Sc4SbS4 in C2/m, No. 12 was studied in DFT-LDA, where its density of states within about 0.4 eV of the Fermi level equals 0.338 states/eV per atom.
Within MVS, substitutional sodium on the magnesium site (Na_Mg) in spinel Mg2VO4 (substituted fraction x = 1/8) is found to have a density of states within about 0.4 eV of the Fermi level of 0.359 states/eV per atom, a spin polarisation near the Fermi level of 99.38 %, a net spin moment of the cell of 3 μB and a largest spin moment on one atom of 0.876 μB.
Within DFT (r2SCAN), substitutional gallium on the zinc site (Ga_Zn) in TaNi9Zn2 in P4/mmm, No. 123 (substituted fraction x = 1/8) is found to have a density of states within about 0.4 eV of the Fermi level of 0.647 states/eV per atom, a spin polarisation near the Fermi level of -46.32 %, a net spin moment of the cell of 8.221 μB and a largest spin moment on one atom of 0.490 μB.
Within DFT (r2SCAN), a neutral germanium-site vacancy (V_Ge) in Fe3GaGe2 in P6/mmm, No. 191 (36-atom simulation cell) is found to have a density of states within about 0.4 eV of the Fermi level of 0.470 states/eV per atom, a spin polarisation near the Fermi level of -25.46 %, a net spin moment of the cell of 37.51 μB and a largest spin moment on one atom of 2.443 μB.
Fe2Co5Ni in I4/mmm, No. 139 was studied in DFT (r2SCAN) (remark: doubtful: two programs disagree under PBEsol), where its density of states within about 0.4 eV of the Fermi level equals 0.718 states/eV per atom and its spin polarisation near the Fermi level equals -64.56 %.
Substitutional zinc on the gallium site (Zn_Ga) in YPt4GaAl2 in R-3m, No. 166 (substituted fraction x = 1/4) was studied in DFT (PBEsol), where its density of states within about 0.4 eV of the Fermi level equals 0.278 states/eV per atom.
Within DFT (PBEsol), AuCu7Sn8 in P-3m1, No. 164 is found to have a density of states within about 0.4 eV of the Fermi level of 0.331 states/eV per atom.
Within hybrid DFT (HSE06), Au substituting for Ni in Y2PtNiC in P4/mmm (1 in 6) is found to have a density of states within about 0.4 eV of the Fermi level of 0.370 states/eV per atom.
LaTiO3 in R-3c, No. 167 was studied in r2SCAN+D3(BJ), where its density of states within about 0.4 eV of the Fermi level equals 0.471 states/eV per atom.
Cd2Ir2AlSn3 in Cm, No. 8 was studied in DFT (PBEsol), where its density of states within about 0.4 eV of the Fermi level equals 0.332 states/eV per atom and its energy of mixing from CdIrSn2 and CdIrAl2 in the Cmcm structure equals -3.768 meV/atom.
Within r2SCAN+SOC, Ti15Te11Br in Cm, No. 8 is found to have a density of states within about 0.4 eV of the Fermi level of 0.806 states/eV per atom.
CaRhAl5 in P4/mmm, No. 123 was studied in TM, where its density of states within about 0.4 eV of the Fermi level equals 0.355 states/eV per atom.
Within DFT (PBEsol), substitutional zirconium on the lanthanum site (Zr_La) (4-fold site) in La3Rh2 in R-3, No. 148 (substituted fraction x = 1/18) is found to have a density of states within about 0.4 eV of the Fermi level of 0.832 states/eV per atom.
Within DFT-LDA, TaMoRhCo in Fmmm, No. 69 is found to have a density of states within about 0.4 eV of the Fermi level of 0.879 states/eV per atom.
Within rev-vdW-DF2, ZrTiSe4 in P2/m, No. 10 is found to have a density of states within about 0.4 eV of the Fermi level of 0.283 states/eV per atom and an energy of mixing from TiSe2 and ZrSe2 in the P-3m1 structure of 19.57 meV/atom.
Cd substituting for In (site 2 of 4) in In4GaAlSb6 in C2 (1 in 12) was studied in DFT (PBEsol), where its density of states within about 0.4 eV of the Fermi level equals 0.390 states/eV per atom.
A neutral copper-site vacancy (V_Cu) in Ba4Cu3O6Se in Im-3m, No. 229 (28-atom simulation cell) was studied in DFT (r2SCAN) (remark: doubtful: the average over energy may be far from the value at the Fermi level itself, and can even change the other way), where its density of states within about 0.4 eV of the Fermi level equals 0.280 states/eV per atom.
Mg4Pt2AgPd5 in C2/m, No. 12 was studied in DFT (PBEsol), where its density of states within about 0.4 eV of the Fermi level equals 0.443 states/eV per atom and its energy of mixing from Mg2PtPd3 and Mg2PtAg3 in the Cmmm structure equals -8.334 meV/atom.
Within rMS-RPBEl, a neutral oxygen interstitial (O_i) in HfRh2Cu in P4/mmm, No. 123 (32-atom simulation cell) is found to have a density of states within about 0.4 eV of the Fermi level of 0.737 states/eV per atom.
Within hybrid DFT (HSE06), Ga substituting for Si (site 4 of 4) in Nb4IrPd3Si4 in Pm (1 in 8) is found to have a density of states within about 0.4 eV of the Fermi level of 0.367 states/eV per atom.
Substitutional zirconium on the hafnium site (Zr_Hf) in HfNb4C3 in P63/mmc, No. 194 (doped with 25% zirconium) was studied in hybrid DFT (HSE06), where its density of states within about 0.4 eV of the Fermi level equals 0.397 states/eV per atom.
Within vdW-DF-C09, Hf substituting for Co in C15 NbCo2 in Fd-3m (1 in 16) is found to have a density of states within about 0.4 eV of the Fermi level of 1.477 states/eV per atom.
Within hybrid DFT (HSE06), a neutral palladium-site vacancy (V_Pd) (next to 5 Hf, 3 Pd and 4 Si) in HfPdSi in P21/m, No. 11 (36-atom simulation cell) is found to have a density of states within about 0.4 eV of the Fermi level of 0.213 states/eV per atom.
A neutral carbon-site vacancy (V_C) (site 1 of 2) in SnGe13C2 in Cm, No. 8 (48-atom simulation cell) was studied in GFN1-xTB (tight binding), where its density of states within about 0.4 eV of the Fermi level equals 0.192 states/eV per atom.